Relaxed structures from a DFT study of the reaction As2(g) → As2* (adsorption of a growth species) on clean InSb(110)

They can include metastable forms and reference structures, such as a clean host or a free molecule. Learned potentials proposed many of the starting structures, and made any amorphous part.

A slab (H12In30Sb30), relaxed in r2SCAN+rVV10 with the first 24 atoms held:
72
Lattice="13.8336 0 0 0 13.0424 0 0 0 25" pbc="T T F"
H 0 1.01 6
H 4.611 1.01 6
H 9.222 1.01 6
H 2.306 3.898 6.024
H 6.917 3.898 6.024
H 11.528 3.898 6.024
H 0 7.532 6
H 4.611 7.532 6
H 9.222 7.532 6
H 2.306 10.419 6.024
H 6.917 10.419 6.024
H 11.528 10.419 6.024
In 0 0 7.429
In 4.611 0 7.429
In 9.222 0 7.429
Sb 2.306 4.891 7.429
Sb 6.917 4.891 7.429
Sb 11.528 4.891 7.429
In 0 6.521 7.429
In 4.611 6.521 7.429
In 9.222 6.521 7.429
Sb 2.306 11.412 7.429
Sb 6.917 11.412 7.429
Sb 11.528 11.412 7.429
In 2.306 3.166 9.685
In 6.917 3.166 9.685
In 11.528 3.166 9.685
In 2.306 9.686 9.684
In 6.917 9.686 9.684
In 11.528 9.686 9.684
Sb 0 1.535 9.757
Sb 4.612 1.534 9.757
Sb 9.223 1.534 9.757
Sb 0 8.055 9.757
Sb 4.611 8.055 9.757
Sb 9.222 8.055 9.757
Sb 2.305 4.759 12.032
Sb 6.916 4.759 12.033
Sb 11.527 4.759 12.033
In -0.001 6.401 12.026
In 4.611 6.402 12.027
In 9.222 6.401 12.027
Sb 2.306 11.282 12.031
Sb 6.917 11.281 12.032
Sb 11.528 11.281 12.031
In -0.001 12.924 12.025
In 4.612 12.923 12.026
In 9.222 12.923 12.026
Sb 0 1.547 14.311
Sb 4.61 1.548 14.311
Sb 9.222 1.548 14.311
Sb 0.001 8.07 14.309
Sb 4.612 8.07 14.31
Sb 9.223 8.07 14.31
In 2.305 3.194 14.419
In 6.917 3.194 14.42
In 11.528 3.194 14.421
In 2.307 9.717 14.417
In 6.918 9.716 14.418
In 11.53 9.716 14.418
In 0 5.922 16.1
In 4.611 5.922 16.1
In 9.223 5.923 16.1
In 4.608 12.441 16.1
In 9.22 12.442 16.1
In 13.832 12.441 16.101
Sb 2.306 4.545 16.922
Sb 6.917 4.545 16.922
Sb 11.528 4.545 16.923
Sb 2.304 11.063 16.923
Sb 6.914 11.064 16.922
Sb 11.526 11.064 16.923

A slab (As2H12In30Sb30), relaxed in r2SCAN+rVV10 with the first 24 atoms held:
74
Lattice="13.8336 0 0 0 13.0424 0 0 0 25" pbc="T T F"
H 0 1.01 6
H 4.611 1.01 6
H 9.222 1.01 6
H 2.306 3.898 6.024
H 6.917 3.898 6.024
H 11.528 3.898 6.024
H 0 7.532 6
H 4.611 7.532 6
H 9.222 7.532 6
H 2.306 10.419 6.024
H 6.917 10.419 6.024
H 11.528 10.419 6.024
In 0 0 7.429
In 4.611 0 7.429
In 9.222 0 7.429
Sb 2.306 4.891 7.429
Sb 6.917 4.891 7.429
Sb 11.528 4.891 7.429
In 0 6.521 7.429
In 4.611 6.521 7.429
In 9.222 6.521 7.429
Sb 2.306 11.412 7.429
Sb 6.917 11.412 7.429
Sb 11.528 11.412 7.429
In 11.505 9.639 9.626
Sb 0.024 1.574 9.728
Sb 9.197 1.556 9.744
In 2.338 3.174 9.678
In 6.914 3.197 9.701
In 11.516 3.157 9.681
Sb 13.828 8.04 9.746
In 2.312 9.66 9.67
In 6.912 9.68 9.695
Sb 4.626 1.538 9.755
Sb 4.619 8.023 9.78
Sb 9.206 8.002 9.84
Sb 11.516 11.461 11.784
In 0.044 6.319 11.958
Sb 2.308 11.261 12.013
Sb 6.85 11.323 12.02
In 0.065 12.965 11.981
In 9.144 12.967 12.019
Sb 2.341 4.707 12.058
Sb 6.923 4.696 12.115
Sb 11.565 4.684 12.069
In 9.252 6.297 12.141
In 4.628 6.374 12.067
In 4.543 12.983 12.06
In 11.621 9.775 13.968
Sb 13.823 8.064 14.122
Sb 0.011 1.53 14.313
Sb 4.639 8.035 14.344
Sb 9.311 8.176 14.345
Sb 9.228 1.442 14.402
Sb 4.47 1.604 14.363
In 2.315 9.649 14.37
In 6.927 9.713 14.359
In 6.877 3.092 14.503
In 11.511 3.151 14.487
In 2.181 3.38 14.607
In 9.177 12.252 16.132
In 0.336 12.429 16.059
In 4.671 12.444 16.067
In 4.437 5.934 16.224
In 13.314 6.575 16.443
Sb 11.743 11.004 16.54
In 9.173 5.718 16.658
Sb 2.459 10.919 16.939
Sb 6.707 4.424 16.978
Sb 11.589 4.374 16.987
Sb 1.929 4.925 16.992
Sb 6.874 10.935 16.952
As 9.491 8.299 17.069
As 11.75 8.624 17.783

A slab (As2H12In30Sb30), relaxed in r2SCAN+rVV10 with the first 24 atoms held:
74
Lattice="13.8336 0 0 0 13.0424 0 0 0 25" pbc="T T F"
H 0 1.01 6
H 4.611 1.01 6
H 9.222 1.01 6
H 2.306 3.898 6.024
H 6.917 3.898 6.024
H 11.528 3.898 6.024
H 0 7.532 6
H 4.611 7.532 6
H 9.222 7.532 6
H 2.306 10.419 6.024
H 6.917 10.419 6.024
H 11.528 10.419 6.024
In 0 0 7.429
In 4.611 0 7.429
In 9.222 0 7.429
Sb 2.306 4.891 7.429
Sb 6.917 4.891 7.429
Sb 11.528 4.891 7.429
In 0 6.521 7.429
In 4.611 6.521 7.429
In 9.222 6.521 7.429
Sb 2.306 11.412 7.429
Sb 6.917 11.412 7.429
Sb 11.528 11.412 7.429
In 2.291 3.165 9.69
In 6.92 3.161 9.681
In 11.532 3.174 9.691
In 2.304 9.679 9.68
In 6.922 9.666 9.655
In 11.53 9.687 9.69
Sb 4.604 1.543 9.753
Sb 9.232 1.539 9.752
Sb 13.825 1.527 9.764
Sb 4.61 8.048 9.756
Sb 9.23 8.04 9.775
Sb 13.832 8.047 9.766
Sb 2.287 4.741 12.049
Sb 6.916 4.753 12.022
In 4.592 6.367 12.004
In 13.828 6.4 12.043
Sb 2.293 11.287 12.024
Sb 6.929 11.321 11.95
In 4.596 12.924 12.013
In 9.253 12.932 12.02
Sb 11.533 4.746 12.053
In 9.231 6.39 12.058
Sb 11.543 11.275 12.052
In 0.003 12.949 12.06
In 6.886 9.627 14.205
Sb 4.607 1.565 14.298
Sb 9.214 1.578 14.296
Sb 4.587 8.027 14.26
Sb 13.831 8.052 14.34
Sb 0.04 1.578 14.354
In 6.9 3.252 14.445
Sb 9.207 8.023 14.367
In 2.31 9.692 14.383
In 11.509 9.678 14.423
In 11.544 3.204 14.465
In 2.341 3.284 14.515
In 13.795 12.439 16.099
In 4.365 12.479 16.08
In 9.342 12.475 16.063
In 0.067 5.926 16.175
In 9.217 5.905 16.226
In 4.69 6.309 16.475
Sb 6.864 11.192 16.582
Sb 2.214 10.972 16.948
Sb 6.917 4.497 16.964
Sb 11.576 4.555 16.967
Sb 2.424 4.652 17.001
Sb 11.528 11.011 16.956
As 7.469 9.199 18.315
As 6.151 7.405 18.456

A slab (As2H12In30Sb30), relaxed in r2SCAN+rVV10 with the first 24 atoms held:
74
Lattice="13.8336 0 0 0 13.0424 0 0 0 25" pbc="T T F"
H 0 1.01 6
H 4.611 1.01 6
H 9.222 1.01 6
H 2.306 3.898 6.024
H 6.917 3.898 6.024
H 11.528 3.898 6.024
H 0 7.532 6
H 4.611 7.532 6
H 9.222 7.532 6
H 2.306 10.419 6.024
H 6.917 10.419 6.024
H 11.528 10.419 6.024
In 0 0 7.429
In 4.611 0 7.429
In 9.222 0 7.429
Sb 2.306 4.891 7.429
Sb 6.917 4.891 7.429
Sb 11.528 4.891 7.429
In 0 6.521 7.429
In 4.611 6.521 7.429
In 9.222 6.521 7.429
Sb 2.306 11.412 7.429
Sb 6.917 11.412 7.429
Sb 11.528 11.412 7.429
In 2.303 3.161 9.681
In 6.931 3.165 9.69
In 11.524 3.174 9.691
In 2.3 9.666 9.654
In 6.918 9.679 9.68
In 11.526 9.687 9.69
Sb 4.618 1.543 9.753
Sb 9.231 1.527 9.764
Sb 13.824 1.539 9.753
Sb 4.613 8.047 9.756
Sb 9.224 8.047 9.766
Sb 13.826 8.04 9.775
Sb 6.935 4.741 12.049
Sb 2.307 4.753 12.023
In 4.63 6.368 12.005
In 9.228 6.401 12.043
Sb 2.293 11.319 11.951
Sb 6.928 11.287 12.024
In 4.626 12.923 12.012
In 13.804 12.932 12.02
Sb 11.523 4.745 12.053
In 13.825 6.389 12.058
Sb 11.513 11.276 12.051
In 9.219 12.949 12.06
In 2.338 9.624 14.205
Sb 0.009 1.577 14.296
Sb 4.616 1.565 14.297
Sb 4.638 8.027 14.262
Sb 9.226 8.052 14.34
Sb 9.18 1.577 14.354
In 2.323 3.251 14.446
Sb 0.015 8.024 14.366
In 6.915 9.692 14.383
In 11.547 9.679 14.423
In 11.51 3.202 14.463
In 6.88 3.286 14.514
In 9.263 12.438 16.099
In 4.86 12.479 16.078
In 13.716 12.475 16.064
In 0.003 5.901 16.221
In 9.153 5.925 16.175
In 4.53 6.315 16.482
Sb 2.362 11.192 16.58
Sb 7.01 10.972 16.948
Sb 2.306 4.501 16.962
Sb 11.478 4.553 16.965
Sb 6.795 4.653 17
Sb 11.53 11.01 16.957
As 1.784 9.22 18.348
As 3.077 7.409 18.47

A slab (As2H12In30Sb30), relaxed in r2SCAN+rVV10 with the first 24 atoms held:
74
Lattice="13.8336 0 0 0 13.0424 0 0 0 25" pbc="T T F"
H 0 1.01 6
H 4.611 1.01 6
H 9.222 1.01 6
H 2.306 3.898 6.024
H 6.917 3.898 6.024
H 11.528 3.898 6.024
H 0 7.532 6
H 4.611 7.532 6
H 9.222 7.532 6
H 2.306 10.419 6.024
H 6.917 10.419 6.024
H 11.528 10.419 6.024
In 0 0 7.429
In 4.611 0 7.429
In 9.222 0 7.429
Sb 2.306 4.891 7.429
Sb 6.917 4.891 7.429
Sb 11.528 4.891 7.429
In 0 6.521 7.429
In 4.611 6.521 7.429
In 9.222 6.521 7.429
Sb 2.306 11.412 7.429
Sb 6.917 11.412 7.429
Sb 11.528 11.412 7.429
In 2.298 3.158 9.683
In 6.923 3.159 9.683
In 11.528 3.169 9.688
Sb 4.61 8.061 9.739
In 2.302 9.687 9.686
In 6.919 9.687 9.685
In 11.528 9.69 9.69
Sb 4.611 1.535 9.758
Sb 9.228 1.53 9.76
Sb 13.827 1.53 9.76
Sb 9.224 8.052 9.764
Sb 13.831 8.052 9.764
Sb 2.297 4.744 12.034
Sb 6.924 4.745 12.034
Sb 11.527 4.749 12.045
In 4.61 6.362 11.96
In 9.223 6.394 12.032
In 13.832 6.394 12.032
Sb 2.303 11.296 12.027
Sb 6.917 11.296 12.027
Sb 11.527 11.288 12.042
In 4.61 12.939 12.039
In 9.222 12.936 12.041
In 13.831 12.936 12.041
Sb 4.609 8.028 14.201
Sb 0.022 1.559 14.335
Sb 4.609 1.562 14.332
Sb 9.197 1.558 14.335
Sb 0.004 8.06 14.319
Sb 9.215 8.059 14.32
In 11.527 3.178 14.436
In 2.332 9.681 14.374
In 6.886 9.68 14.373
In 11.526 9.7 14.414
In 2.321 3.242 14.466
In 6.898 3.24 14.465
In 0.002 5.929 16.135
In 9.219 5.927 16.135
In 4.61 12.426 16.095
In 9.24 12.424 16.098
In 13.811 12.423 16.097
In 4.61 6.222 16.342
Sb 11.528 4.541 16.934
Sb 2.311 11.029 16.894
Sb 6.907 11.027 16.894
Sb 11.525 11.03 16.934
Sb 2.339 4.608 16.956
Sb 6.88 4.606 16.953
As 3.529 8.139 18.296
As 5.696 8.144 18.287

A slab (As2H12In30Sb30), relaxed in r2SCAN+rVV10 with the first 24 atoms held:
74
Lattice="13.8336 0 0 0 13.0424 0 0 0 25" pbc="T T F"
H 0 1.01 6
H 4.611 1.01 6
H 9.222 1.01 6
H 2.306 3.898 6.024
H 6.917 3.898 6.024
H 11.528 3.898 6.024
H 0 7.532 6
H 4.611 7.532 6
H 9.222 7.532 6
H 2.306 10.419 6.024
H 6.917 10.419 6.024
H 11.528 10.419 6.024
In 0 0 7.429
In 4.611 0 7.429
In 9.222 0 7.429
Sb 2.306 4.891 7.429
Sb 6.917 4.891 7.429
Sb 11.528 4.891 7.429
In 0 6.521 7.429
In 4.611 6.521 7.429
In 9.222 6.521 7.429
Sb 2.306 11.412 7.429
Sb 6.917 11.412 7.429
Sb 11.528 11.412 7.429
In 2.307 3.149 9.671
In 6.904 3.159 9.673
In 11.522 3.151 9.685
In 2.304 9.699 9.697
In 6.924 9.688 9.683
In 11.547 9.687 9.679
Sb 0.001 1.523 9.771
Sb 4.607 1.515 9.769
Sb 9.205 1.535 9.75
Sb 0.009 8.051 9.753
Sb 4.615 8.064 9.761
Sb 9.234 8.06 9.759
Sb 11.512 4.742 12.037
Sb 2.323 4.799 11.981
Sb 6.929 4.752 12.015
In 4.64 6.406 12.024
In 9.223 6.406 12.027
In 13.806 6.374 12.001
Sb 6.908 11.258 12.045
Sb 11.53 11.342 11.983
In 4.589 12.884 12.028
In 9.204 12.924 12.012
Sb 2.291 11.237 12.083
In 0.035 12.963 12.086
Sb 13.683 8.053 14.238
Sb 4.682 1.514 14.313
Sb 9.314 1.524 14.303
Sb 9.186 8.058 14.323
In 11.471 9.774 14.335
Sb 0.128 1.649 14.36
In 6.998 3.141 14.356
In 2.504 3.311 14.378
Sb 4.554 7.955 14.377
In 6.839 9.653 14.415
In 11.598 3.23 14.456
In 2.223 9.604 14.472
In 9.157 5.882 16.079
In 4.604 12.393 16.094
In 9.219 12.41 16.08
In 0.007 12.473 16.071
In 4.948 6.119 16.497
In 13.205 6.508 16.589
Sb 7.017 4.328 16.92
Sb 1.803 4.488 16.924
Sb 6.915 11.027 16.909
Sb 2.277 11.052 16.929
Sb 11.547 11.054 16.876
Sb 11.374 4.48 17.024
As 1.847 7.219 17.017
As 3.285 5.972 18.538

A slab (As2H12In30Sb30), relaxed in r2SCAN+rVV10 with the first 24 atoms held:
74
Lattice="13.8336 0 0 0 13.0424 0 0 0 25" pbc="T T F"
H 0 1.01 6
H 4.611 1.01 6
H 9.222 1.01 6
H 2.306 3.898 6.024
H 6.917 3.898 6.024
H 11.528 3.898 6.024
H 0 7.532 6
H 4.611 7.532 6
H 9.222 7.532 6
H 2.306 10.419 6.024
H 6.917 10.419 6.024
H 11.528 10.419 6.024
In 0 0 7.429
In 4.611 0 7.429
In 9.222 0 7.429
Sb 2.306 4.891 7.429
Sb 6.917 4.891 7.429
Sb 11.528 4.891 7.429
In 0 6.521 7.429
In 4.611 6.521 7.429
In 9.222 6.521 7.429
Sb 2.306 11.412 7.429
Sb 6.917 11.412 7.429
Sb 11.528 11.412 7.429
Sb 9.224 1.561 9.739
In 2.308 3.179 9.693
In 6.906 3.168 9.682
In 11.539 3.169 9.684
In 2.32 9.68 9.685
In 6.906 9.669 9.675
In 11.517 9.669 9.673
Sb 0.007 1.534 9.759
Sb 4.606 1.534 9.76
Sb 4.606 8.024 9.787
Sb 9.216 8.041 9.761
Sb 0.005 8.053 9.756
Sb 6.916 4.759 12.031
Sb 11.531 4.754 12.041
In 0.01 6.386 12.015
In 9.223 6.398 12.038
Sb 2.312 11.278 12.035
Sb 6.949 11.309 11.987
Sb 11.487 11.288 11.996
In 4.625 12.911 12.02
In 13.814 12.878 11.993
In 9.223 12.978 12.012
Sb 2.309 4.731 12.072
In 4.614 6.394 12.094
Sb 13.828 8.163 14.226
Sb 13.734 1.436 14.316
Sb 4.663 1.504 14.328
Sb 9.175 1.564 14.327
In 2.25 2.943 14.326
Sb 4.69 8.116 14.325
Sb 9.221 8.062 14.322
In 11.498 3.184 14.426
In 2.372 9.722 14.429
In 11.492 9.749 14.387
In 6.954 9.778 14.373
In 6.895 3.277 14.459
In 13.638 6.043 15.995
In 9.199 5.924 16.136
In 4.631 12.403 16.127
In 9.223 12.449 16.11
In 13.822 12.356 16.135
Sb 2.372 4.93 16.327
In 4.799 6.441 16.576
Sb 11.515 4.538 16.946
Sb 6.944 11.033 16.93
Sb 11.493 11.015 16.934
Sb 6.904 4.571 16.967
Sb 2.322 11.031 16.955
As 2.484 5.006 18.989
As 3.97 6.682 19.12

A slab (As2H12In30Sb30), relaxed in r2SCAN+rVV10 with the first 24 atoms held:
74
Lattice="13.8336 0 0 0 13.0424 0 0 0 25" pbc="T T F"
H 0 1.01 6
H 4.611 1.01 6
H 9.222 1.01 6
H 2.306 3.898 6.024
H 6.917 3.898 6.024
H 11.528 3.898 6.024
H 0 7.532 6
H 4.611 7.532 6
H 9.222 7.532 6
H 2.306 10.419 6.024
H 6.917 10.419 6.024
H 11.528 10.419 6.024
In 0 0 7.429
In 4.611 0 7.429
In 9.222 0 7.429
Sb 2.306 4.891 7.429
Sb 6.917 4.891 7.429
Sb 11.528 4.891 7.429
In 0 6.521 7.429
In 4.611 6.521 7.429
In 9.222 6.521 7.429
Sb 2.306 11.412 7.429
Sb 6.917 11.412 7.429
Sb 11.528 11.412 7.429
Sb 13.831 1.562 9.738
In 2.317 3.168 9.682
In 6.915 3.18 9.694
In 11.516 3.169 9.684
In 2.316 9.669 9.675
In 6.903 9.681 9.686
In 11.539 9.669 9.673
Sb 4.617 1.534 9.76
Sb 9.215 1.534 9.759
Sb 0.007 8.04 9.761
Sb 4.617 8.025 9.785
Sb 9.217 8.053 9.756
Sb 2.306 4.758 12.031
Sb 11.524 4.753 12.042
In 0 6.397 12.038
In 9.213 6.387 12.016
Sb 2.272 11.311 11.986
Sb 6.911 11.28 12.034
Sb 11.57 11.289 11.996
In 4.598 12.912 12.02
In 9.242 12.878 11.993
In -0.001 12.981 12.013
Sb 6.914 4.729 12.075
In 4.61 6.392 12.089
Sb 9.229 8.165 14.224
Sb 9.322 1.433 14.319
Sb 4.561 1.501 14.331
Sb 0.049 1.565 14.329
In 6.973 2.939 14.331
Sb 0.002 8.061 14.322
Sb 4.532 8.118 14.315
In 11.558 3.183 14.428
In 6.85 9.721 14.427
In 2.268 9.779 14.371
In 11.566 9.75 14.386
In 2.33 3.277 14.46
In 9.414 6.043 15.993
In 0.023 5.924 16.138
In 0 12.449 16.11
In 4.592 12.399 16.129
In 9.234 12.351 16.137
Sb 6.847 4.933 16.326
In 4.424 6.451 16.571
Sb 11.539 4.54 16.945
Sb 2.277 11.03 16.93
Sb 11.564 11.012 16.935
Sb 2.323 4.577 16.965
Sb 6.9 11.023 16.957
As 6.763 5.069 18.987
As 5.281 6.752 19.097

A slab (As2H12In30Sb30), relaxed in r2SCAN+rVV10 with the first 24 atoms held:
74
Lattice="13.8336 0 0 0 13.0424 0 0 0 25" pbc="T T F"
H 0 1.01 6
H 4.611 1.01 6
H 9.222 1.01 6
H 2.306 3.898 6.024
H 6.917 3.898 6.024
H 11.528 3.898 6.024
H 0 7.532 6
H 4.611 7.532 6
H 9.222 7.532 6
H 2.306 10.419 6.024
H 6.917 10.419 6.024
H 11.528 10.419 6.024
In 0 0 7.429
In 4.611 0 7.429
In 9.222 0 7.429
Sb 2.306 4.891 7.429
Sb 6.917 4.891 7.429
Sb 11.528 4.891 7.429
In 0 6.521 7.429
In 4.611 6.521 7.429
In 9.222 6.521 7.429
Sb 2.306 11.412 7.429
Sb 6.917 11.412 7.429
Sb 11.528 11.412 7.429
In 2.295 3.167 9.692
In 6.924 3.16 9.678
In 11.53 3.172 9.694
In 2.306 9.682 9.681
In 6.914 9.675 9.67
In 11.533 9.683 9.683
Sb 4.607 1.542 9.751
Sb 9.23 1.53 9.758
Sb 13.829 1.526 9.764
Sb 0.001 8.05 9.761
Sb 4.608 8.049 9.758
Sb 9.225 8.053 9.766
Sb 2.293 4.756 12.044
Sb 6.918 4.774 12.003
Sb 11.521 4.771 12.042
In -0.001 6.406 12.038
In 4.595 6.393 12.024
Sb 2.306 11.259 12.043
Sb 6.912 11.298 11.995
Sb 11.549 11.261 12.045
In 0.014 12.924 12.044
In 4.59 12.924 12.009
In 9.246 12.898 12.012
In 9.22 6.42 12.055
Sb 0.017 1.581 14.311
Sb 4.583 1.594 14.266
Sb 9.215 1.556 14.273
Sb 4.621 7.974 14.344
Sb 0.02 8.055 14.338
In 6.871 9.691 14.337
In 6.903 3.221 14.379
In 11.529 3.205 14.431
Sb 9.199 8.061 14.371
In 2.354 9.674 14.424
In 11.531 9.678 14.425
In 2.306 3.277 14.491
In 4.503 12.509 16.049
In 0.006 12.463 16.074
In 9.385 12.483 16.081
In 0.039 5.921 16.157
In 9.235 5.895 16.161
In 4.663 6.125 16.513
Sb 6.904 11.221 16.772
Sb 6.966 4.444 16.911
Sb 11.56 4.533 16.946
Sb 11.585 11.026 16.947
Sb 2.285 11.059 16.925
Sb 2.335 4.569 17.016
As 5.303 9.038 17.643
As 6.168 7.257 18.605
